1. Ba<sub>2</sub>Zn<sub>2</sub>AsSbF<sub>2</sub> (#99), Ga substituting for Zn (GaZn), on 1 of 8 sublattice sites: BEEF-vdW (remark: doubtful: it includes the strain energy of another functional's geometry) ΔE<sub>sub</sub> 0.22 eV
2. intermetallic TiAu<sub>2</sub> (#139), Al substituting for Au (AlAu), on 1 of 18 sublattice sites: MACE-MPA-0 (machine-learned potential) ΔE<sub>sub</sub> 0.48 eV
3. yttrium palladium phosphide (Y<sub>2</sub>Pd<sub>6</sub>P<sub>3</sub>) (#157), As substituting for P (AsP), on 1 of 9 sublattice sites: r2SCAN meta-GGA ΔE<sub>sub</sub> 0.45 eV
4. potassium sodium indium arsenide (K<sub>2</sub>NaInAs<sub>2</sub>) (#15), Ge substituting for As (GeAs), on 1 of 8 sublattice sites: DFT (PBEsol) ΔE<sub>sub</sub> 1.51 eV
5. CsLi<sub>2</sub>H<sub>3</sub>O<sub>3</sub> (#11), S substituting for O (SO) (site 2 of 3), on 1 of 12 sublattice sites: HSE06 hybrid DFT (remark: doubtful: the cell isn't fully relaxed) ΔE<sub>sub</sub> 2.19 eV
6. intermetallic Cu<sub>4</sub>Zn<sub>3</sub> (#148), Ga substituting for Zn (GaZn), on 1 of 12 sublattice sites: PET-OMat-S (machine-learned potential) ΔE<sub>sub</sub> -0.09 eV
7. intermetallic Nb<sub>2</sub>Cr<sub>3</sub>Co (#166), Fe substituting for Co (FeCo), on 1 of 4 sublattice sites: r2SCAN meta-GGA (remark: doubtful: the cells may be in different spin or electronic states, so their differences needn't come from the stated change) ΔE<sub>sub</sub> -0.92 eV
8. Ga<sub>3</sub>Se<sub>2</sub>S (#156), As substituting for Se (AsSe) (site 4 of 4), on 1 of 12 sublattice sites: r2SCAN+rVV10 ΔE<sub>sub</sub> 1.74 eV
9. nickel aluminum oxide (#141), Au substituting for Ni (AuNi), on 1 of 4 sublattice sites: r2SCAN meta-GGA (remark: doubtful: it includes the strain energy of another functional's geometry) ΔE<sub>sub</sub> 3.30 eV
10. D019 Ti<sub>3</sub>In, Ta substituting for In (TaIn), on 1 of 6 sublattice sites: OFR2 ΔE<sub>sub</sub> 1.06 eV
11. RhIr2Te6 (C2/m), Bi substituting for Ir, 1 in 12: r2SCAN+SOC (remark: doubtful: it includes the strain energy of another functional's geometry) ΔE<sub>sub</sub> 2.25 eV
12. Heusler TiCu<sub>2</sub>Al, Ga substituting for Ti (GaTi), on 1 of 8 sublattice sites: DFT (PBEsol) ΔE<sub>sub</sub> 1.12 eV
13. Sc<sub>4</sub>CuC<sub>2</sub>Sb (#187), Sn substituting for Sb (SnSb), on 1 of 4 sublattice sites: MACE-MPA-0 (machine-learned potential) ΔE<sub>sub</sub> 0.03 eV
14. Sn<sub>3</sub>Si<sub>5</sub>C<sub>6</sub>Ge<sub>2</sub> (#1), Pb substituting for Si (PbSi) (site 5 of 5), on 1 of 10 sublattice sites: SOGGA (remark: doubtful: it includes the strain energy of another functional's geometry) ΔE<sub>sub</sub> 1.53 eV
15. calcium iridate (#63), Sb substituting for Ir (SbIr), on 1 of 6 sublattice sites: SG4 (remark: doubtful: it includes the strain energy of another functional's geometry) ΔE<sub>sub</sub> -2.49 eV
16. YCuOSe (#129), Li substituting for Cu (LiCu), on 1 of 8 sublattice sites: SevenNet-l3i5 (machine-learned potential) ΔE<sub>sub</sub> -1.75 eV
17. intermetallic CuAl<sub>5</sub> (#123), Si substituting for Al (SiAl) (site 1 of 3), on 1 of 20 sublattice sites: DFT-LDA (remark: doubtful: it includes the strain energy of another functional's geometry) ΔE<sub>sub</sub> 0.38 eV
18. intermetallic BaMg<sub>2</sub>Ga<sub>6</sub> (#71), Sr substituting for Ba (SrBa), on 1 of 4 sublattice sites: r2SCAN+D3(BJ)-ATM ΔE<sub>sub</sub> 0.11 eV
19. KNCO (#160), Si substituting for N (SiN), on 1 of 16 sublattice sites: BEEF-vdW (remark: doubtful: it includes the strain energy of another functional's geometry) ΔE<sub>sub</sub> 4.16 eV
20. Li2TlI3 (P-4m2), Cd substituting for Tl, 1 in 4: r2SCAN meta-GGA ΔE<sub>sub</sub> 1.67 eV
21. anti-ReO3 copper(I) nitride, Sb substituting for Cu (SbCu), on 1 of 24 sublattice sites: DFT-LDA (remark: doubtful: it includes the strain energy of another functional's geometry) ΔE<sub>sub</sub> 1.38 eV
22. Y2TeSe (P63/mmc), P substituting for Se, 1 in 8: r2SCAN+D3(BJ)-ATM+SOC (remark: doubtful: it includes the strain energy of another functional's geometry) ΔE<sub>sub</sub> -0.31 eV
23. SrSiO3 (Pm-3m), Ca substituting for Sr, 1 in 8: PET-OMAD-S (machine-learned potential) ΔE<sub>sub</sub> -0.28 eV
24. Cu2HgSnS4 (I-42m), Se substituting for Sn, 1 in 5: r2SCAN+SOC ΔE<sub>sub</sub> 2.74 eV